{"formula": "hexafluorobutadiene adsorbed on GaN(0001), with NH2 on three in four of the top Ga atoms and NH3 on the rest", "case": "coverage 0.95 per nm², intact", "xc": "r²SCAN+rVV10", "remark": "the slab has an unscreened polarization field; at best metastable, as a reacted form is lower in r2SCAN+rVV10", "d_min(C_ads···N_surf), nonbonded [Å]": 3.04}